HISS predicts that the (112̄0) surface of Nb₄SnC₂S (space group P6̄m2) (8.1 Å film) has a work function of 3.9 eV.
HISS predicts that the (101) surface of Fe5CoNi4 (space group P4/m) (8.9 Å film) has a work function of 3.7 eV.
r2SCAN gives the (100) surface of TaW₃ (space group Immm) (9.5 Å film) a work function of 4.2 eV.
r2SCAN gives the (001) surface of Hf₂CoNi₆ (space group C2/m) (5.9 Å film) a work function of 4.8 eV.
PBEsol gives a (001) surface slab of Zr₃Se₄ (about 12 Å thick, with Te for the outermost Se) a work function of 4.6 eV.
LDA gives the (112̄0) surface of Ni₂Ag₂In₅Bi (space group P3m1) (9.0 Å film) a work function of 4.3 eV.
PBEsol gives the (110) surface of Ti₂ZnAl (space group P4/mmm) (5.9 Å film) a work function of 3.9 eV.
rev-vdW-DF2 predicts that a sheet of TlCdF2Br (space group P4mm) (3 layers) (remark: doubtful) has a work function of 2.5 eV.
HSE06 gives the (100) surface of ScAgGa (space group Immm) (4.5 Å film) a work function of 4.1 eV.
LDA gives Cd_Ga in a sheet of BiSb₂GaSe₆ (1 in 4) (remark: doubtful) a work function of 5.5 eV.
WC gives the (100) surface of YFeCrSi₂ (space group I4̄m2) (5.8 Å film) a work function of 3.7 eV.
r²SCAN-L gives a 2D sheet of Ta₂MoS₅Se (remark: doubtful) a work function of 5.8 eV.
PBEsol predicts that Ta_Zr (next to 3 S and 3 Se) in a sheet of Zr₂TiS₃Se₃ (1 in 6) has a work function of 5.4 eV.
BLYP gives the (100) surface of Sr2Cu3O5 (space group Cmmm) (3.9 Å film) a work function of 3.8 eV.
r²SCAN+rVV10 predicts that the (100) surface of YCo₂Ge₂ (space group I4/mmm) (3.9 Å film) has a work function of 4.4 eV.
MS-PBEl gives the (110) surface of Ti₂NbIn (space group Fm3̄m) (6.9 Å film) a work function of 4.2 eV.
HSE06 predicts that the (110) surface of Ru₄Pt₃ (space group I4/mmm) (7.6 Å film) has a work function of 5.3 eV.
HSE06 predicts that a (112̄0) surface slab of YScAu₂Ga₂ (about 9 Å thick, with Hg for the outermost Au) has a work function of 4.5 eV.
PBEsol gives a (10-10) film of ZrTiMn4 (about 12 Å thick, with Cr for the outermost Mn) a work function of 3.6 eV.
r2SCAN predicts that the (100) surface of Y₂IrSi₂ (space group P4/mbm) (6.4 Å film) has a work function of 3.4 eV.
LDA predicts that the (100) surface of Pd₂Au₃Sn₂ (space group C2/m) (13.8 Å film) has a work function of 4.8 eV.
HSE12s gives the (110) surface of CaLaCuGa (space group F4̄3m) (7.7 Å film) a work function of 3.2 eV.
HSE12 gives the (110) surface of Pd₂AgSn (space group Fm3̄m) (6.8 Å film) a work function of 4.5 eV.
HSE12s gives the (112̄0) surface of LaPdCuGa (space group R3m) (8.7 Å film) a work function of 3.7 eV.
BLYP predicts that a (001) surface slab of La₃RhSe₂ (about 9 Å thick (on the ordered crystal's own axes), with S for the outermost Se) has a work function of 2.0 eV.
vdW-DF-cx predicts that the (100) surface of LaNi2SnP (space group P4/nmm) (10.6 Å film) has a work function of 3.6 eV.
r²SCAN+rVV10 gives the (101) surface of Ta₅Fe (space group P4/mmm) (12.1 Å film) a work function of 3.8 eV.
HISS gives the (010) surface of TaMoSi (space group Ima2) (9.0 Å film) a work function of 3.8 eV.
r²SCAN+SOC predicts that the (101̄0) surface of Ca₃Pd₂Ga₃Ge (space group P6̄2m) (18.8 Å film) has a work function of 2.8 eV.
SG4 predicts that the (010) surface of Zr₅C₄N (space group Immm) (4.6 Å film) has a work function of 2.7 eV.
LDA predicts that the (100) surface of CaMgPt₂Al (space group I4̄m2) (12.3 Å film) has a work function of 3.9 eV.
PBEsol predicts that the (101̄0) surface of Zr₃Rh₂AuAl₃ (space group P6̄2m) (12.5 Å film) has a work function of 4.0 eV.